DFT results

r²SCAN+rVV10 gives monoclinic BaCuSiTe₃ in Pc a bulk modulus B of 27 GPa. r²SCAN+rVV10 predicts that monoclinic BiHfSe in C2/m has a Hf NQCC (absolute value) of 925 MHz, a Hf NQR frequency ν_NQR (highest line) of 198 MHz, an electric field gradient Vzz at Se of 3.42 ×10²¹ V/m² and a ηQ(Se) of 0.92. DFT (r2SCAN) gives monoclinic ZnRhF₅ in C2/c a me* at 2° from c of 0.67 m₀, a me* (2° from a*) of 1.9 m₀ and an electron effective mass me* along the b direction of 4.8 m₀. DFT (r2SCAN) gives rhombohedral Ni₃AuBi₈ in R3̄ a reflectance (λ = 450 nm) of 68 %, a reflectance (λ = 550 nm) of 68 %, a reflectance (λ = 633 nm) of 68 % and a reflectance (λ = 650 nm) of 69 %. DFT (r2SCAN) predicts that monoclinic CaGa₂O₄ has a ⟨q_Bader⟩(Ca) of 1.64 e, a ⟨q_Bader⟩(Ga) of 1.91 e and a ⟨q_Bader⟩(O) of -1.36 e. r²SCAN+rVV10 predicts that monoclinic BaMgGeS₄ in P2₁/m has a V/N of 24.1 Å3/atom. r²SCAN+U gives Fe5Ge3O12 in Fdd2 an electron effective mass m* of 6.00 m₀. DFT (r2SCAN) predicts that orthorhombic HfZrAuN in Cmcm has a ⟨q_Bader⟩(Hf) of 1.80 e, a ⟨q_Bader⟩(Zr) of 1.53 e, a ⟨q_Bader⟩(Au) of -1.33 e and a ⟨q_Bader⟩(N) of -2.00 e. r²SCAN+U predicts that LiMn2SnO6 in P1 has a ⟨q_Bader⟩(Li) of 0.91 e, a ⟨q_Bader⟩(Mn) of 1.93 e, a ⟨q_Bader⟩(Sn) of 2.53 e and a ⟨q_Bader⟩(O) of -1.22 e. DFT (r2SCAN) gives Hf2ZrPd4As4 in Pm a mean Hf Bader volume of 13.9 Å^3, a mean Zr Bader volume of 13.8 Å^3, a mean Pd Bader volume of 18.2 Å^3 and a mean As Bader volume of 21.0 Å^3. DFT (r2SCAN) predicts that Sc3NiPd2 in P4/mmm has an abs. cross section per particle volume (small sphere in water, 400–700 nm) of 27 μm²/μm³ and an abs. cross section per particle volume (small sphere in water, 700–1350 nm) of 7.7 μm²/μm³. DFT (r2SCAN) predicts that orthorhombic Sc₃Rh₂Ga₉ in Immm has a mean Sc Bader volume of 11.8 Å^3, a mean Rh Bader volume of 19.2 Å^3 and a mean Ga Bader volume of 17.2 Å^3. r²SCAN+rVV10 gives tetragonal YZrSb in P4/nmm a reflectance dip wavelength of 600 nm and a dip reflectance of 38 %. DFT (r2SCAN) gives AuAs2Te in P2/m an elastic modulus c11 of 110 GPa, an elastic modulus c12 of 75.6 GPa, an elastic modulus c13 of 46.6 GPa, an elastic modulus c22 of 133 GPa, an elastic modulus c23 of 47.8 GPa and an elastic modulus c33 of 88.6 GPa. r²SCAN+rVV10 predicts that monoclinic YScC in C2/m has a local magnetic moment on Sc of 0.04 μB. r²SCAN + spin-orbit coupling predicts that cubic Zr₄Mn₇Ge₆ in Im3̄m has a spin magnetization of 0.59 T.